| Compound | Space group | System | Theory | Remark | Result | experimental value |
|---|---|---|---|---|---|---|
| RbMgBO3 | P63/mmc | - | DFT-LDA | - | orientationally averaged effective hole mass (harmonic average) 1.354 m_e | - |
| 4H-SiC | - | +1.5% biaxial strain in the (0001) plane, other dimensions held | revPBE | - | orientationally averaged effective hole mass (harmonic average) 0.595 m_e; energy difference ΔE with respect to the unstrained lattice 7.639 meV per atom; mean in-plane stress σ$_{∥}$ (positive = tensile) 8.076 GPa | unstrained SiC (4H, P63mc): hole mass 1 m_e (300 K) |
| MgCs$_{3}$Cl$_{5}$ | I4/mcm | - | GGA-PBEsol | doubtful | orientationally averaged effective hole mass (harmonic average) 2.422 m_e | - |
| Bi$_{2}$Se$_{2}$ICl | Pmn2$_{1}$ | - | PBE+D3(BJ) | - | orientationally averaged effective hole mass (harmonic average) 0.743 m_e | - |
| Al$_{3}$B$_{4}$N$_{7}$ | Cm | at 2 GPa | LAK | - | orientationally averaged effective hole mass (harmonic average) 1.248 m_e | - |
| Mo$_{2}$S$_{3}$Se | P3m1 | -1.5% biaxial strain in the (0001) plane | GFN1-xTB (tight binding) | doubtful: it relaxed to a cell whose proportions differ from the given one's by over 8% | orientationally averaged effective hole mass (harmonic average) 1.258 m_e; energy difference ΔE with respect to the unstrained lattice 4.762 meV per atom; mean in-plane stress σ$_{∥}$ (positive = tensile) -2.806 GPa | - |
| RbCsGeBr$_{3}$I$_{3}$ | C2 | on the lattice of CsRbSnBr3I3 | rSCAN | doubtful | orientationally averaged effective hole mass (harmonic average) 0.907 m_e | - |
| Al$_{3}$GaO$_{6}$ | R3 | - | DFT-LDA | - | orientationally averaged effective hole mass (harmonic average) 1.727 m_e | - |